Calculated properties

| Formula | Symmetry | System | Functional | Remark | Result |
|---|---|---|---|---|---|
| bare Ru(0001) | - | tricarbonyl(cycloheptatriene)molybdenum adsorbed, 1.01 nm² cell | transition-state theory on r2SCAN+rVV10 | the adsorbed molecule has a nearly broken bond | Arrhenius activation energy of molecular desorption at 250 °C 5.30 eV; log₁₀ of the Arrhenius prefactor for desorption of the intact molecule, in s⁻¹, at 250 °C 20.3; log10 of the rate coefficient for molecular desorption in s⁻¹ at 150 °C -42.9; log10 of the rate coefficient for molecular desorption in s⁻¹ at 250 °C -30.8; log10 of the rate coefficient for molecular desorption in s⁻¹ at 350 °C -22.6; log10 of the rate coefficient for molecular desorption in s⁻¹ at 450 °C -16.7 |
| ligand-exchange pathway from AlF3 + SiH2Cl2 to AlClF2 + SiH2ClF in the gas phase | - | - | transition-state theory with Eckart tunneling on ωB97M-V//ωB97X-D3(BJ) | not checked against measurements; overstated, as the saddle lies below the reactants | decadic logarithm of the fraction of reactive collisions in the infinite-pressure limit at 100 °C -2.6; decadic logarithm of the fraction of reactive collisions in the infinite-pressure limit at 200 °C -3.1; decadic logarithm of the fraction of reactive collisions in the infinite-pressure limit at 300 °C -3.4; decadic logarithm of the fraction of reactive collisions in the infinite-pressure limit at 400 °C -3.6 |
| amorphous In-Ga-Zn oxide (In:Ga:Zn = 3:1:1) | - | O atom (bonded to 2 In and 2 Ga; 3.72 Å from the defect) at an O vacancy holding two H (charge +2; as one H on metal and a hydroxyl; the missing O was bonded to 3 In; nearest metals In at 1.8 Å, In at 2.5 Å, In at 2.7 Å, Zn at 3.3 Å and In at 3.5 Å) | r2SCAN | not checked against measurements; a learned potential made the glass; without the cell's charged background, about 0.2 eV higher per unit of positive charge; with the core hole its sign may differ | initial-state ΔBE(O 1s) vs. the O mean in the defect-free film 0.31 eV; initial-state oxygen 1s core-electron binding energy minus that of the same atom without the defect 0.11 eV |
| O-Ru(EtCp)* on amorphous Al2O3 (7.2 OH nm⁻²) formed from Ru(EtCp)2 and O-H* by EtCpH elimination | - | reaction Ru(EtCp)* + H2 → RuH* + EtCpH, A = 1.11 nm² per cell | optB88-vdW//r2SCAN+rVV10 | not checked against measurements; one patch of a glass that a learned potential made; the reference surface relaxed to a lower form; the slab has a lower form | energy of the adsorbed products relative to the separated reactants 0.29 eV; energy of the separated products relative to the separated reactants 4.04 eV; reaction energy from the separated reactants to the separated products, with the surface annealed 3.50 eV; gaseous product desorption energy 3.75 eV |
| low-density amorphous structure of InGaZnO4 at 5.24 grams per cubic centimetre | - | O atom (bonded to 1 In and 3 Zn; 3.82 Å from the defect) at interstitial H (charge -1; as H on metal; nearest metals Ga at 1.6 Å, Zn at 2.4 Å, Zn at 2.4 Å, Zn at 2.8 Å and In at 3.0 Å) | LAK on r2SCAN geometries | such values missed their lab check; a learned potential made the glass; usually not the lowest form at this charge | ¹⁷O quadrupolar coupling constant C_Q 1.26 MHz |
| gas-phase reaction MoO2Cl2 + H2 → MoO2HCl + HCl | - | - | transition-state theory on ωB97M-V//PBE0-D3(BJ) | not checked against measurements | log10(k′/s⁻¹), with k′ the pseudo-first-order rate constant at 100 Pa co-reactant and 200 °C -12.0; log10(k′/s⁻¹), with k′ the pseudo-first-order rate constant at 100 Pa co-reactant and 300 °C -9.2; log10(k′/s⁻¹), with k′ the pseudo-first-order rate constant at 100 Pa co-reactant and 400 °C -7.2 |
| gas-phase reaction BiH2(NiPr2) → BiH2(NHiPr) + propene | - | - | r2SCAN-D4//PBE0-D3(BJ) | not checked against measurements | ΔrH(298 K) 61.0 kJ/mol |
| Si2N2O | Cmc2_1, no. 36 | V_O center, net magnetization 0 μB (q = +2), 1 μB (q = +1) | HSE06 | one charge is never the lowest (negative U) | generalized coordinate change ΔQ, charge states +2/+1 4.32 amu^½ Å; maximum ionic displacement between the +2 and +1 charge states 0.52 Å |
| unsupported 5-cation-layer ZrO2 (111) slab cleaved from the monoclinic P21/c phase | - | with 4 NH in place of 4 O per face in a 49 Å² surface unit cell | r2SCAN+rVV10 | not checked against measurements | mean d(M–O_2c) at the surface 2.03 Å; average q_Bader of surface O bound to 2 cations -1.30 e; mean d(M–O_3c) at the surface 2.16 Å; average q_Bader of surface O bound to 3 cations -1.34 e; mean d(M–O_4c) at the surface 2.20 Å; average q_Bader of surface O bound to 4 cations -1.37 e |
| bare tungsten(110) | - | (cyclopentadienyl)trimethoxohafnium adsorbed on a full inhibitor layer of (dimethylamino)trimethylsilane (bound by SiMe3(NMe2) → SiC5H14N* + ½ H2; 2.0 per nm²), less one molecule per cell,, 1.48 nm² periodic slab, gas held at 10 Pa | transition-state theory on r2SCAN+rVV10 | not checked against measurements; with estimated vibrations | log10 θeq of the intact molecule at 250 °C, neglecting reactions 0.0 |
| amorphous SiO2 with 4.1 OH per nm² | - | etch step (*O)2Si(OH)2 + H2O(g) + H2O(g) → (*O)Si(OH)3 + *OH + H2O(g) (H2O breaking the Si-O back bond, with a second H2O as the proton's relay; once the site has reacted with 1 H2O), at the Si that starts bonded to O at 1.62, O at 1.63, O at 1.63 and O at 1.64 Å, whose 1.63 Å bond breaks, 1.45 nm² cell | RPBE//r2SCAN+rVV10 | r2SCAN+rVV10 missed its lab check on barriers; a higher saddle may lie on the way; one patch of a glass that a learned potential made; one site of one small amorphous model; the surface is metastable, as it has a lower form | Ea (from the adsorbed state) 1.67 eV; saddle-point energy relative to the separated-reactant asymptote 0.78 eV; reverse barrier from the adsorbed products 1.23 eV |
| zinc-blende CdS | F-43m | Sn on S's site | HSE06 | - | charge-state transition level (4+/+) referenced to the VBM 0.89 eV; charge-state transition level (4+/+) under the CBM 1.22 eV; charge-state transition level (+/0) referenced to the VBM 1.43 eV; charge-state transition level (+/0) under the CBM 0.68 eV; charge-state transition level (0/-) referenced to the VBM 1.96 eV; charge-state transition level (0/-) under the CBM 0.15 eV |
| clean Si(001)-(2×1) surface | - | band of the rock of GeH3 bonded to Si (mixed with the motion of the slab's own bonds; 2 modes per cell) at the reacting site after the step GeH4(g) → GeH3* + H* (at the two atoms of one dimer (bare Si and bare Si)), in-plane cell area of 2.4 nm² | r2SCAN+rVV10 | not checked against measurements; this method's intensities are noisy on Si and Ge, and weak ones by twofold or more; the product may have lower forms | per-cell infrared absorption intensity for light polarized normal to the surface 1.5 km/mol |
| pair of neutral P and Se atoms in vacuum | - | different orbitals for different spins, lowest state found | scalar-relativistic r2SCAN | - | N↑ − N↓ at 1.8 Å separation 1; N↑ − N↓ at 2 Å separation 1 |
| amorphous HfO2 with 6.7×10¹⁴ OH/cm² | - | (cyclopentadienyl)tris(dimethylamido)hafnium adsorbed on a full inhibitor layer of butyltrihydroxysilane (bound by Si(nBu)(OH)3 + OH* → SiC4H11O3* + H2O; 4.2 per nm²), less one molecule per cell,, A = 1.19 nm² per cell | rev-vdW-DF2//r2SCAN+rVV10 | not checked against measurements; includes a rearrangement of the surface; one patch of a glass that a learned potential made; the reference layer relaxed to a lower form | energy of molecular adsorption, with negative values meaning bound -0.78 eV |
| a-InGaO (In:Ga = 3:1) | - | O atom (bonded to 4 In at 2.10 to 2.30 Å), defect-free quenched configuration #4 | LAK on r2SCAN geometries | such values missed their lab check; a learned potential made the glass | ¹⁷O quadrupolar coupling constant C_Q -1.71 MHz |